formula; symmetry; system; theory; remark; result
zinc-blende GaAs; F-43m; W on Ga's site, net spin 2 μB at charge +1 and 1 μB at charge 0; r2SCAN; "the spin is unsure; this method missed its lab check"; "donor level (0/+) above E_v 0.76 eV; donor ionization energy (0/+) 0.20 eV"
amorphous InGaZnO4 (cooled at 3 K/ps); -; "O atom (neighbours Zn at 2.03 Å (which has 3 O), In at 2.15 Å (6 O), In at 2.16 Å (6 O), In at 2.31 Å (6 O); 2.64 Å from the defect) at an O vacancy with one H 2.2 Å away (charge -1; as H on metal; the missing O was bonded to 2 Ga and 1 Zn; the metals nearest to the vacant site are Ga at 1.6 Å, Ga at 1.6 Å, Zn at 2.1 Å, Ga at 3.2 Å and Zn at 3.4 Å)"; r2SCAN; "not checked against measurements; a learned potential made the glass; metals trap two of the electrons, and in HSE06 such forms are almost never as stable as charge +1; without the cell's charged background, about 0.2 eV higher per unit of positive charge; with the core hole its sign may differ"; "initial-state ΔBE(O 1s) vs. the O mean in the defect-free film -0.42 eV; initial-state chemical shift of the O 1s XPS binding energy from the same atom's defect-free value -0.58 eV"
gaseous Co(vtms)(CO)2(NO)⁺; -; doublet, cation of: dicarbonyl(nitrosyl)(vinyltrimethylsilane)cobalt; ωB97X-D3(BJ); -; "Hirshfeld spin population on the vinyltrimethylsilane ligand 0.05; lowest Hirshfeld spin population among the carbonyl ligands 0.01; max. Hirshfeld spin population per carbonyl ligand 0.02; stockholder spin population of the nitrosyl ligand -0.80"
amorphous indium gallium oxide with an atomic In:Ga ratio of 1:1; -; "Ga atom (bonded to 4 O; 3.96 Å from the defect) at an O vacancy (charge +2; the missing O was bonded to 1 In and 2 Ga; nearest metals Ga at 2.1 Å, In at 2.3 Å, Ga at 2.4 Å, Ga at 3.0 Å and In at 3.5 Å)"; LAK on r²SCAN geometries; "such values missed their lab check; a learned potential made the glass"; gallium-71 quadrupolar coupling C_Q -17.0 MHz
amorphous multicomponent oxide with In, Ga and Zn cations in a mole ratio of 1:4:1; -; "H atom (neighbours Ga at 1.60 Å (which has 4 O); nearest O at 2.68 and 2.69 Å) at an O vacancy holding one H (charge +1; as H on metal; the missing O was bonded to 2 Ga; nearest metals Ga at 1.8 Å, Ga at 2.4 Å, Zn at 2.7 Å, Ga at 2.9 Å and Zn at 3.0 Å)"; r2SCAN; "such values missed their lab check, which had only other elements; a learned potential made the glass"; "C_Q(²H) 0.066 MHz; asymmetry parameter of the nuclear quadrupole interaction 0.07"
amorphous indium zinc oxide with an atomic In:Zn ratio of 5:1; -; "O atom (of a hydroxyl; neighbours In at 2.09 Å (which has 5 O), In at 2.16 Å (6 O); H at 0.978 Å; 0.98 Å from the defect) at an O vacancy holding two H (charge +2; as one H on metal and a hydroxyl; the missing O was bonded to 2 In and 1 Zn; nearest metals Zn at 1.8 Å, In at 2.2 Å, In at 2.5 Å, In at 3.4 Å and In at 3.4 Å)"; HSE06 on r²SCAN geometries; "such values missed their lab check; a learned potential made the glass"; "¹⁷O quadrupole coupling C_Q (eQV_zz/h) -5.71 MHz; asymmetry parameter of the nuclear quadrupole interaction 0.85"
4H-SiC; -; F-P pair (F_i–P_Si), 4H polytype, charge +1, spin 1/2, on the quasi-cubic site of Si, about C1 symmetry, nucleus: Si with 4 C at 1.87 to 1.89 Å, 4.39 Å from the atom with the most spin; DD-PBE0 on HSE06 geometries; this charge is never the stable one; Voronoi spin population of the atom 0.015 electrons
hydroxylated MgO(111), with 13.1 bridging OH per nm²; -; reaction O-H* + SiH3(NiPr2) → O-SiH3* + HNiPr2 (first ligand exchange), 0.91 nm² cell; RPBE//r²SCAN+rVV10; not checked against measurements; "binding energy of the reactant to the surface (negative if bound) 0.36 eV; reaction energy after byproduct desorption, relative to the separated reactants -0.89 eV; pre-desorption reaction energy E_rxn (vs. separated reactants) -0.40 eV; E_des of the gas-phase product -0.49 eV"
V_O near the a-La2O3/a-HfO2 interface; -; 1.2 Å into the amorphous La2O3 from interface 1, at a site bonded to 1 Hf + 3 La; HISS; "one site in one model; includes a wider rearrangement of the stack; not converged with the cell's size; a lower structure may be missing; the same calculation in HSE06 missed its lab check"; E_t − E_v (+2/+1), a-La2O3 3.90 eV
clean Pd(111); -; "C atom (bonded to 3 H and N; one of 8 alike) of intact adsorbed Hf(NMe2)4, coverage 0.95 per nm²"; RPBE ΔSCF on r²SCAN+rVV10 geometries; not checked against measurements; core-level C 1s binding-energy shift (relative to C bonded to 3 H and N in gaseous Hf(NMe2)4, a mean over 8 such atoms, after adding the adsorbate-free surface's work function) -0.98 eV
Ni(acac)2 adsorbed on Ni/Si-terminated NiSi(111) precovered with 2.6 H per nm²; -; 1.54 nm² cell, acac: acetylacetonate; rev-vdW-DF2; this method missed its lab check on clean surfaces; adsorbate binding energy (negative = attractive) -2.48 eV
superlattice of alternating rutile TiO2 and HfO2 layers in the (101) orientation; -; 3 and 1 cation planes in turn, stress-free, space group P21/c, the ideal rutile cell's axes; r²SCAN+rVV10; "this method missed its lab check; the rutile cell can't hold a distortion that may lower it; functionals disagree on whether it's polar; undoped rutile TiO2 comes out much too soft"; "ω_soft (E ∥ a) 57 cm⁻¹; soft-mode wavenumber along b 48 cm⁻¹; ω_soft (E ∥ c) 57 cm⁻¹; proportion of the ionic dielectric response along a arising from the soft phonon 0.36; soft-mode share of the b-axis lattice permittivity 0.73; ratio of the soft-mode dielectric strength to the ionic permittivity along c 0.45"
protonolysis reaction TiBr4 + CH3C(O)OH → Ti(CH3C(O)O)Br3 + HBr in the gas phase; -; -; transition-state theory with Eckart tunneling on ωB97M-V//ωB97X-D3(BJ); this method missed its lab check on rates; "decadic logarithm of the fraction of reactive collisions in the infinite-pressure limit at 100 °C -5.9; decadic logarithm of the fraction of reactive collisions in the infinite-pressure limit at 200 °C -5.7; decadic logarithm of the fraction of reactive collisions in the infinite-pressure limit at 300 °C -5.5; decadic logarithm of the fraction of reactive collisions in the infinite-pressure limit at 400 °C -5.3"
bare Si(100) p(2×2) surface with tilted dimers; -; "C atom (in C4H10N; bonded to 2 H, N and C; one of 2 alike) of reacted Ta(NtBu)(NEt2)3 (split into C12H29N3Ta (on Si) and C4H10N (on Si)), coverage 0.42 per nm²"; PBEsol ΔSCF on r²SCAN+rVV10 geometries; "not checked against measurements; other products may be lower"; core-level C 1s binding-energy shift (relative to C bonded to 2 H, N and C in gaseous Ta(NtBu)(NEt2)3, a mean over 6 such atoms) -0.42 eV
the reaction Ru(acac)2(CO)2* → Ru(CH3C(O)CC(CH3)O)(acac)(CO)2* + H* on Ru/Si-terminated CsCl-type RuSi(110); -; acac: acetylacetonate; harmonic transition-state theory on RPBE//rev-vdW-DF2; the reactant is unbound in this method, so this means little; "decadic logarithm of the forward rate coefficient in s⁻¹ at 200 °C -0.4; decadic logarithm of the forward rate coefficient in s⁻¹ at 300 °C 2.0; decadic logarithm of the forward rate coefficient in s⁻¹ at 400 °C 3.6"
cubic Ta; Im-3m; substitutional Be (Be_Ta); PBEsol on r²SCAN geometries; not checked against measurements; heat of solution of Be from bulk beryllium 1.08 eV